Crystal & Space group & System & Theory & FWHM of the defect emission band at room temperature [eV] & Defect Huang-Rhys factor S \\
\hline
AgV$_2$SbO$_8$ & No. 12 & N$_{\mathrm{O}}$ center & DFT-r2SCAN & 0.45 & 6.2 \\